Calculated properties

We ran PBE+D3(BJ) on a sheet of Ge4H and found that its EA is 4.37 eV.